DFT results

cubic K1 Na2 P1 (#225) by HSE06, on LAK's cells => HSE06 hydrostatic gap deformation potential ∂Eg/∂ln V -5.74 eV, HSE06 bandgap pressure coefficient dE_g/dP 190.5 meV per GPa